Simulation summary

Crystal; Space group; System; Functional; Remark; Surface energy per unit area [J/m²]
hexagonal Ta3NbN4 (10-10) surface; P-6m2, No. 187; -; r²SCAN; -; 2.9
hexagonal Ta4CN3 (10-10) surface; P6_3/mmc, No. 194; -; r²SCAN; -; 2.8
orthorhombic Zn2InTi2TaO10 (120) surface; Pbcm, No. 57; -; r²SCAN; -; 0.9
SrCu9Al4; R-3m; (0001) surface; r²SCAN; -; 0.9
monoclinic KSn2I4Br (100) surface; P2_1/c, No. 14; -; r²SCAN; perhaps lowered by a distortion; 0.1
orthorhombic WMo2Ni3Pd3 (100) surface; Pbcm, No. 57; spin polarization neglected; r²SCAN; -; 2.1
hexagonal TaNb3N4 (21-30) surface; P-6, No. 174; -; r²SCAN; -; 3.0
Li6O2Te; Pnma; (110) surface; r²SCAN; -; 0.7
HfB4O8; Pnma; (011) surface; r²SCAN; -; 0.8
α-NbO2 (110) surface; I4_1/a, No. 88; -; r²SCAN; -; 1.2
tetragonal Ta4Co3Au2 (001) surface; I4/mcm, No. 140; -; r²SCAN; -; 1.8
trigonal GdW3(N3)24 (10-12) surface; P3, No. 143; -; r2SCAN+rVV10; perhaps lowered by a distortion; 0.1
Hg5In2Te8; I-4m2; (111) surface; r2SCAN+rVV10; perhaps lowered by a distortion; 0.4
tetragonal Ba3Sn2RuO9 (100) surface; P4/mmm, No. 123; -; r²SCAN; -; 1.1
Cu3Sn; P63/mmc; (11-20) surface; r²SCAN; perhaps lowered by a distortion; 1.1
tetragonal LiHg2InS4 (101) surface; I-4, No. 82; -; r2SCAN+rVV10; may be polar; 0.6
L12 Pt3Ge (210) surface; Pm-3m, No. 221; -; r²SCAN; perhaps lowered by a distortion; 1.2
triclinic CuMg23Cd7GaO32 (010) surface; P1, No. 1; -; r²SCAN; may be polar; 1.3
monoclinic CuZn3Zr4N8 (001) surface; Cm, No. 8; -; r²SCAN; -; 1.6
monoclinic Ba12Zn11PdZr2S28 (010) surface; Cm, No. 8; -; r²SCAN; -; 0.8
RbWO3; Pm-3m; (100) surface; r2SCAN+rVV10; -; 1.1
tetragonal PtZn3 (110) surface; I4/mmm, No. 139; -; r²SCAN; -; 1.2
Heusler Ru2VGa (311) surface; -; -; r²SCAN; -; 3.1
cubic LaCoSi (111) surface; P2_13, No. 198; spin polarization neglected; r²SCAN; -; 1.5
monoclinic TaS3 (101) surface; P2_1/m, No. 11; -; r2SCAN+rVV10; -; 0.3
hexagonal AcI3 (10-10) surface; P-6, No. 174; -; r2SCAN+rVV10; -; 0.1
trigonal Li13Zn11N12 (0001) surface; P3m1, No. 156; -; r²SCAN; -; 0.8
tetragonal Ra2InSb2F (211) surface; P4_2/mcm, No. 132; -; r²SCAN; -; 0.4
orthorhombic Sr2Pt8As (131) surface; Amm2, No. 38; -; r²SCAN; -; 1.4
orthorhombic V2O5 (001) surface; Pmmn, No. 59; -; r²SCAN; -; 0.1
orthorhombic Ba2MoO5 (110) surface; Pna2_1, No. 33; -; r²SCAN; -; 0.5
cubic SrInNb2O6 (100) surface; Fm-3m, No. 225; -; r²SCAN; -; 0.9